Formula, Space group, System, Theory, Remark, Result
SrCuSF, No. 129, -3.6% strain applied along the [001] axis, PBEsol+D3(BJ), -, median photon energy of the optical transitions 5.831 eV; strain energy E_s 4.917 meV per atom; uniaxial stress σ (positive in tension) -2.558 GPa
Pb3SnSe3Te, Amm2, -, TASK, -, median photon energy of the optical transitions 3.175 eV
LiBa4Ta3O12, No. 229, -, r²SCAN, -, median photon energy of the optical transitions 8.766 eV
KAlSe2, No. 140, "(001)-plane biaxial strain: +2.4%, cell clamped out of plane", r²SCAN, -, median photon energy of the optical transitions 6.624 eV; strain energy E_s 5.094 meV per atom; mean in-plane stress σ_∥ (positive = tensile) 1.276 GPa
MgZnGa2Al2O8, Imm2, -, r²SCAN, -, median photon energy of the optical transitions 11.92 eV
Na2HgSiSSe3, No. 8, keeping the Ag2HgSiSSe3 lattice, PBEsol, -, median photon energy of the optical transitions 4.675 eV
Cs2InH4F, No. 123, -, HSE06+BSE, -, median photon energy of the optical transitions 5.784 eV
BaSc2Te4O12, No. 2, "uniaxial ε_[100] = -3.6%, ε_⊥ = 0", mBEEF, -, median photon energy of the optical transitions 7.805 eV
Kr, No. 166, -, r2SCAN+D3(BJ), -, median photon energy of the optical transitions 13.59 eV; E − E_hcp 0.01 meV per atom
Ta2O5, No. 12, +3% [001]/[010] shear strain, r²SCAN, doubtful: it relaxed to a cell whose proportions differ from the given one's by over 8%, median photon energy of the optical transitions 7.913 eV; strain energy E_s 1.091 meV per atom; σ_shear 0.663 GPa
Al2SSe2, No. 109, pressure: 2 GPa, r²SCAN, -, median photon energy of the optical transitions 6.810 eV
YScO3, Pnma, +1.5% uniaxial strain along [100], PBEsol, -, median photon energy of the optical transitions 8.097 eV; strain energy E_s 2.087 meV per atom; uniaxial stress σ (positive in tension) 3.877 GPa
PbLaAgSe3, No. 11, -, vdW-DF2, -, median photon energy of the optical transitions 3.500 eV
CsSrBi, No. 129, pressure: 1 GPa, HSE06+BSE, -, median photon energy of the optical transitions 3.092 eV
CsPbI3, No. 63, -, r²SCAN, -, median photon energy of the optical transitions 5.085 eV
TlSrF3, No. 221, -, PBEsol, -, median photon energy of the optical transitions 7.801 eV
BaSrO4, No. 12, pressure: 4 GPa, PBEsol, -, median photon energy of the optical transitions 9.604 eV
Mg2HgZnS4, No. 8, "(010)-plane biaxial strain: +3%, cell clamped out of plane", r²SCAN, -, median photon energy of the optical transitions 6.298 eV; strain energy E_s 17.29 meV per atom; mean in-plane stress σ_∥ (positive = tensile) 3.937 GPa
PbSe, No. 139, -, SCAN, -, median photon energy of the optical transitions 2.914 eV
Ag2InGaO4, No. 164, -, PBEsol, -, median photon energy of the optical transitions 4.942 eV
CaZrNb2O8, No. 119, -, r²SCAN, -, median photon energy of the optical transitions 8.083 eV
MgAg2F8, No. 97, -, G0W0+BSE, -, median photon energy of the optical transitions 7.355 eV
Sr2TeSe2, No. 139, -, HSE06+BSE, -, median photon energy of the optical transitions 4.344 eV
K2PbSnGeS4, No. 8, -, r²SCAN, -, median photon energy of the optical transitions 4.382 eV
HfOI2, No. 160, pressure: 1 GPa, r2SCAN+D3(BJ), -, median photon energy of the optical transitions 5.333 eV
pyrochlore Bi2Sn2O7, -, +2% strain applied along the [110] axis, r²SCAN, -, median photon energy of the optical transitions 6.483 eV; strain energy E_s 3.196 meV per atom; uniaxial stress σ (positive in tension) 3.947 GPa
InGeP, P3m1, on the lattice of AlGeP, HSE06+BSE, -, median photon energy of the optical transitions 4.328 eV
Ge2C3, C2/m, -, mBJ, -, median photon energy of the optical transitions 5.910 eV
Rb2AgLuF6, Fm-3m, -, PBEsol, -, median photon energy of the optical transitions 12.58 eV; Voigt–Reuss–Hill shear modulus 11.15 GPa; VRH Young's modulus 30.98 GPa; elastic stiffness constant C11 71.70 GPa; elastic stiffness constant C12 33.94 GPa
Pb4SSe2Te, No. 67, -, MN12-SX, -, median photon energy of the optical transitions 3.214 eV
Fr2KScCl6, No. 225, keeping the Fr2KAlCl6 lattice, r²SCAN, -, median photon energy of the optical transitions 10.58 eV
CN6O, No. 62, pressure: 4 GPa, rev-vdW-DF2, -, median photon energy of the optical transitions 6.042 eV